DFT results

When platinum silicide (PtSi) (F-43m) is calculated with rVV10, the density of states within about 0.2 eV of the Fermi level is 0.422 states/eV per atom, the mean Fermi velocity is 9.270 10⁵ m/s and the energy relative to the Pnma structure is 162.7 meV/atom.
We ran GFN1-xTB (tight binding) on In3Al3P5As (P3m1) and found that its volume is 23.9 Å³/atom.
When NaLaPI (P4/mmm) is calculated with PET-OMat-S (machine-learned potential) (remark: without LO-TO splitting), the top optical phonon is 191 cm-1.
When SiSn (P63mc) is calculated with GGA-PBE, the elastic constant C44 is 30.07 GPa, the Poisson's ratio (Hill average) is 0.227, the Vickers hardness (empirical estimate) is 5.618 GPa, the longitudinal speed of sound in a polycrystal is 4.907 km/s, the transverse speed of sound in a polycrystal is 2.917 km/s and the elastic Debye temperature is 317.1 K.
When Ti6AlSiC4 (P-6m2) ((0001)-plane biaxial strain: +3%) is calculated with GGA-PBE, the strain normal to the (0001) plane is -1.509 %.
When AgHgAsS3 (Cc) (-0.5% biaxial strain in the (001) plane) is calculated with PBE+D3(BJ) (remark: doubtful), the hole mass (harmonic mean over directions) is 1.117 m_e.
When ZrHfSiO6 (P2) (+4.5% uniaxial strain along [010]) is calculated with r2SCAN0, the calculated band gap is 7.12 eV.
When GeSb2Se2Te2 (R-3m) (under 2 GPa pressure) is calculated with GGA-PBE, the density of states within about 0.2 eV of the Fermi level is 0.449 states/eV per atom.
When tin silicide (SnSi3) (R-3m) (in the GeSi3 lattice) is calculated with DFT-LDA, the shear modulus (Hill average) is 39.66 GPa, the Young's modulus (Hill average) is 107.5 GPa, the elastic constant C11 is 183.7 GPa, the elastic constant C12 is 105.5 GPa, the elastic constant C13 is 86.47 GPa and the elastic constant C33 is 193.6 GPa.
When nickel bismuth gallium oxide (Ni2BiGaO5) (Cmcm) is calculated with PBE+U, the net moment is 0.00 μB/atom.
When titanium tungsten carbide (TiWC2) (R-3m) is calculated with vdW-DF-C09, the calculated band gap is 0.00 eV.
We ran GGA-PBEsol on Si11C (Cm) and found that its volume is 18.2 Å³/atom.